Simulation summary

the transition state of the gas-phase oxidative addition TaHCp2 + NH3 → TaH2(NH2)Cp2, singlet path / ωB97X-D3(BJ) / r_N–H (breaking bond) 1.37 Å / Mayer bond order of the breaking N–H bond 0.24 / distance between the Ta and N atoms of the bond being made 2.28 Å / BO_Mayer(Ta–N) of the forming bond 0.68 / distance between the Ta and H atoms of the bond being made 1.79 Å / BO_Mayer(Ta–H) of the forming bond 0.59